Simulation summary

formula; system; method; remark; standard deviation of the full EPR spectrum due to In, Ga and H hyperfine splittings [mT]; standard deviation of the full EPR spectrum due to In, Ga and H hyperfine splittings excluding the largest-contributing nucleus [mT]; spin participation ratio (as a fraction of a cell of about 170 atoms)
amorphous InGaZnO4 (cooled at 270 K/ps); "O vacancy (charge +1; the missing O was bonded to 3 In and 1 Ga; nearest metals In at 2.1 Å, In at 2.3 Å, Ga at 2.7 Å, In at 2.8 Å and In at 3.6 Å)"; r²SCAN; "not checked against measurements; a learned potential made the glass; it may ionize in a larger cell; this form is never the stable one in HSE06"; 524.8; 36.1; 0.034